Computed values

β-Al0.25Ga1.75O3/β-Al0.75Ga1.25O3 on β-Al0.25Ga1.75O3(010) / a dielectric-dependent hybrid + spin-orbit coupling / conduction-band offset (β-Al₀.₇₅Ga₁.₂₅O₃ minus β-Al₀.₂₅Ga₁.₇₅O₃): 0.535 eV / theoretical Eg(β-Al₀.₂₅Ga₁.₇₅O₃): 5.31 eV / theoretical Eg(β-Al₀.₇₅Ga₁.₂₅O₃): 5.85 eV
Im3̄m Mo(110)/Fd3̄m ZnAl₂O₄(110) Schottky contact / r2SCAN+rVV10 with HSE06 band edges (remark: this method failed a lab check: a barrier's change between two metals on one substrate) / n-SBH: 2.29 eV / p-SBH: 3.74 eV
Sc₃SnN (space group Pm3̄m) / r2SCAN / V/N: 18 A^3/atom
Pnma Rb2ZnCl4(001) on Pm-3m PbTiO3(110) / r2SCAN+rVV10 with HSE06 band edges / valence-band offset (Rb₂ZnCl₄ minus PbTiO₃): -2.30 eV / conduction-band offset (Rb₂ZnCl₄ minus PbTiO₃): 0.957 eV
P6₃/mmc Tm(0001) with a P6₃/mmc Mg(0001) overlayer / r2SCAN+rVV10 / work of separation: 1.94 J/m2 / minimum interfacial distance: 3.10 Å / work function of Mg minus that of Tm: 0.460 eV
P6₃/mmc MoS₂(0001) with a P4₂/nmc HfO₂(101) overlayer / r2SCAN+rVV10 / work of separation: 0.360 J/m2 / minimum interfacial distance: 2.92 Å / interface dipole potential: 0.0316 eV
KBeAs (space group P63/mmc) / r2SCAN / theoretical bandgap energy: 1.3 eV
ScHf3N4 (space group Pm-3m) / r2SCAN / misfit strain for the best symmetry-preserving match to diamond(001): 11.6 % / smallest supercell area lattice-matched to diamond(001) within 2%: 82 Å² / in-plane strain for the best simple symmetry-conserving match to (001)-oriented diamond: 11.6 % / film strain on (001) diamond in the best-matching simple epitaxial relationship: 11.6 %
Fm3̄m MgO(100) with a Cmcm Y₃Ge₄(001) overlayer / r2SCAN+rVV10 (remark: this method failed a lab check: work of separation) / work of separation: 0.658 J/m2
P2₁ HfZrO₄(001) [ferroelectric hafnia (100)] with a P4/nmm WO₃(001) overlayer / r2SCAN+rVV10 / work of separation: 0.685 J/m2 / minimum interfacial distance: 2.38 Å / interface dipole potential: -1.23 eV
V2B (space group I4/mcm) / r2SCAN / D_calc: 6.00 g/cm³ / energy relative to competing phases: 55 meV/atom / cohesive energy: 5.79 eV atom⁻¹ / total density of states (TDOS) at EF: 0.58 per eV per atom
AgNbO3/NaSbO3 on LSAT(001) / a dielectric-dependent hybrid + spin-orbit coupling / valence-band offset (AgNbO₃ minus NaSbO₃): 1.85 eV / theoretical Eg(AgNbO₃): 2.04 eV / theoretical Eg(NaSbO₃): 3.63 eV
P4/nmm LaOCl(001) on P4/nmm PrOCl(001) / r2SCAN+rVV10 / work of separation: 0.776 J/m2 / minimum interfacial distance: 3.14 Å / interface dipole potential: -0.112 eV
Fm3̄m Li₂O(111) with a Fm3̄m LiF(100) overlayer, coincidence cell 2 / r2SCAN+rVV10 / work of separation: 0.533 J/m2 / minimum interfacial distance: 1.95 Å / interface dipole potential: 0.300 eV
monolayer GaTe contacted by Hf(101̄0) / r2SCAN+rVV10 with HSE06 band edges (remark: the sheet didn't stay whole; this method failed a lab check: a barrier's change between two contacts, against spectra) / n-SBH: 1.14 eV / p-SBH: 0.984 eV
P3̄m1 Rb₂PtC₂(112̄0) with a P6₃mc BeO(101̄0) overlayer, coincidence cell 2 / r2SCAN+rVV10 / work of separation: 0.573 J/m2 / minimum interfacial distance: 2.53 Å / interface dipole potential: 1.15 eV